Computed values

r²SCAN predicts that W-site In in amorphous W4N (averaged over sites) (remark: not checked against measurements; a learned potential made the glass; only 2 sites gave a value; sites were chosen for an easy hop of the host's atom) has an E_bind to an adjacent W vacancy (> 0 for attraction) of 0.85 eV. r²SCAN predicts that W-site P in amorphous W36Si14N50 (averaged over sites) (remark: not checked against measurements; a learned potential made the glass; some hops don't start from their lowest state; only 2 sites gave a value; sites were chosen for an easy hop of the host's atom) has an E_bind to an adjacent W vacancy (> 0 for attraction) of 0.91 eV and a ΔQ relative to W self-diffusion (ΔEm − Eb, vacancy mechanism, Eb > 0 for attraction) of -1.23 eV. r²SCAN predicts that W-site Ga in amorphous Ta40W35Si25 (averaged over sites) (remark: not checked against measurements; a learned potential made the glass; only 1 site gave a value; sites were chosen for an easy hop of the host's atom) has an E_bind to an adjacent W vacancy (> 0 for attraction) of 0.18 eV, an energy barrier for hopping into an adjacent W vacancy of 1.82 eV and a ΔQ relative to W self-diffusion (ΔEm − Eb, vacancy mechanism, Eb > 0 for attraction) of -1.13 eV. RPBE on r2SCAN geometries gives B on W's site in amorphous Ta40W35Si25 (mean over sites) (remark: not checked against measurements; a learned potential made the glass; only 1 site gave a value; sites were chosen for an easy hop of the host's atom) an E_bind to an adjacent W vacancy (> 0 for attraction) of 0.57 eV and a ΔQ relative to W self-diffusion (ΔEm − Eb, vacancy mechanism, Eb > 0 for attraction) of -1.78 eV. PBEsol on r2SCAN geometries predicts that Mg on W's site in amorphous Ta40W35Si25 (mean over sites) (remark: not checked against measurements; a learned potential made the glass; only 1 site gave a value; sites were chosen for an easy hop of the host's atom) has an E_bind to an adjacent W vacancy (> 0 for attraction) of -0.07 eV, an energy barrier for hopping into an adjacent W vacancy of 1.49 eV and a ΔQ relative to W self-diffusion (ΔEm − Eb, vacancy mechanism, Eb > 0 for attraction) of -1.18 eV. PBEsol on r2SCAN geometries gives W-site Be in amorphous W2N (averaged over sites) (remark: not checked against measurements; a learned potential made the glass; only 2 sites gave a value; sites were chosen for an easy hop of the host's atom) an E_bind to an adjacent W vacancy (> 0 for attraction) of 0.17 eV and a ΔQ relative to W self-diffusion (ΔEm − Eb, vacancy mechanism, Eb > 0 for attraction) of -0.84 eV.